DFT results

diffusion of the O vacancy in bulk monoclinic HfO2 (charge 0) was studied in DFT-r2SCAN (remark: this method missed its lab check; not relaxed in its magnetic state), where its migration barrier of the O vacancy equals 1.95 eV.